First-principles data

When Cr on W's site beside O on Se's site in free-standing monolayer 2H-WSe2 is calculated with HSE (remark: a hybrid suits the metal reservoir poorly; a lower bound, as the guest's own compounds aren't counted; not checked against measurements), the formation energy E_f (q = 0, W-rich, μ_Cr from bcc Cr, μ_O from O2 gas) is -1.12 eV and the formation energy E_f (q = 0, Se-rich, μ_Cr from bcc Cr, μ_O from O2 gas) is -2.10 eV.
We ran CCSD(T)//ωB97X-D3(BJ) on the gas-phase reaction HF + Si(NH2)3 → H + SiF(NH2)3 (second reactant: a molecular model of a K centre, which is a threefold Si with an unpaired electron; surface modeled: silicon nitride) (remark: not checked against measurements) and found that its activation enthalpy ΔH‡ at 298 K for the doublet pathway from isolated reactants is 47.2 kJ mol⁻¹.
When the reaction [C5H7O2]* + Hf(NMe2)4 → NMe2* + [C5H7O2]Hf(NMe2)3* (Hf(NMe2)4 = tetrakis(dimethylamido)hafnium) at a full inhibitor layer of acetylacetone (enol) (bound by Hacac → C5H7O2* + ½ H2; 2.7 per nm²), less one molecule per cell, on Cu(111) (clean surface) (in-plane cell area 1.48 nm², pressure of the gas 10 Pa) is calculated with transition-state theory on optB88-vdW//r2SCAN+rVV10 (remark: not checked against measurements; from a constrained structure, not a true saddle; with estimated vibrations), the log₁₀ of the forward reaction rate per surface site (s⁻¹) at 250 °C, back reaction ignored is 4.1.
When the gas-phase reaction Ru(C2H5)Cp(CO) + SiH3NHSiH3 → RuH(N(SiH3)2)(C2H5)Cp(CO) (second reactant: a molecular model of an imide bridge; surface modeled: silicon nitride) is calculated with PW6B95-D3(BJ)//ωB97X-D3(BJ) (remark: not checked against measurements), the enthalpy of activation at 298 K (singlet pathway, from separated reactants) is 66.6 kJ mol⁻¹.
When the reaction Hf(NMe2)4 → C8H23HfN4* + H* (by C-H scission; Hf(NMe2)4 = tetrakis(dimethylamido)hafnium) at a full inhibitor layer of 1-hexyne (bound by BuCCH → C6H9* + ½ H2; 6.3 per nm²) on Ru(0001) (clean surface) (in-plane cell area 1.57 nm², pressure of the gas 10 Pa) is calculated with transition-state theory on rev-vdW-DF2//r2SCAN+rVV10 (remark: not checked against measurements; a surface atom is drawn up, over an unknown barrier; from a constrained structure, not a true saddle; the final products' energy is unknown; with estimated vibrations), the log10(r_net / s⁻¹) per site at 150 °C, competing reactions neglected is -78.5, the log10(r_net / s⁻¹) per site at 250 °C, competing reactions neglected is -64.8 and the log10(r_net / s⁻¹) per site at 350 °C, competing reactions neglected is -55.4.
We ran transition-state theory on rev-vdW-DF2//r2SCAN+rVV10 on the reaction O-H* + Hf(NMe2)4 → O-Hf(NMe2)3* + HNMe2 (Hf(NMe2)4 = tetrakis(dimethylamido)hafnium) at a full inhibitor layer of hexanethiol (bound by HexSH + OH* → C6H13S* + H2O; 4.2 per nm²) on a-HfO2 slab with 6.7 surface OH per nm² (in-plane cell area 1.19 nm², pressure of the gas 10 Pa) (remark: not checked against measurements; a higher saddle may lie on the way; from a constrained structure, not a true saddle; one patch of a glass that a learned potential made; the top may be a constrained point on the way into the layer; with estimated vibrations) and found that its log10(r_net / s⁻¹) per site at 150 °C, competing reactions neglected is -39.8, its log10(r_net / s⁻¹) per site at 250 °C, competing reactions neglected is -33.7 and its log10(r_net / s⁻¹) per site at 350 °C, competing reactions neglected is -29.6.
We ran ωB97M-V//ωB97X-D3(BJ) on the gas-phase electron-impact dissociative ionization NiCl + e⁻ → Cl⁺ + Ni + 2e⁻ (remark: not checked against measurements; the double hybrid and the other functionals disagree; an electronic state is unsure) and found that its thermochemical threshold Eth(0 K) is 16.99 eV.
We ran B2GP-PLYP-D3(BJ)//ωB97X-D3(BJ) on the gas-phase ion-pair formation e⁻ + nPr → C3H6⁺ + H⁻ + e⁻ (parent molecule: propyl radical) (remark: not checked against measurements) and found that its thermochemical threshold Eth(0 K) is 10.36 eV.
When 3-hexyne adsorbed on a-MoO3 surface (4.1 OH nm⁻²) representing the native oxide of molybdenum (in-plane cell area 1.46 nm²) is calculated with r2SCAN+rVV10 (remark: not checked against measurements; one patch of a glass that a learned potential made), the E_ads of the molecule (negative = bound) is -0.59 eV.
When the band of the antisymmetric C-H stretch of CH3 bonded to C (the higher in wavenumber of 2 such; 2 modes per cell) at the reacting site after the step O-H* + Hf(MeCp)2Me(OMe) → O-Hf(MeCp)2(OMe)* + CH4 on α-cristobalite SiO2(101) with 4.9 single silanols per nm² (1.6 nm² cell) is calculated with GGA-PBEsol (remark: such values missed their lab check in r2SCAN+rVV10; the product may have lower forms), the intensity-weighted ⟨ν̃_harm⟩ is 3050 cm⁻¹.
When the reaction Ti(CH2)(CH3)* → Ti(CH3)* + CH2* on Si-terminated C54-TiSi2(111) is calculated with rev-vdW-DF2 (remark: this method missed its lab check), the barrier height from the adsorbed reactant to the transition state is 0.59 eV.
We ran ωB97M-V//ωB97X-D3(BJ) on gaseous Ti(CH2SiMe3)Cl3 (name: trichloro(trimethylsilylmethyl)titanium) (remark: not checked against measurements; the ion is at best metastable) and found that its AIE is 9.21 eV.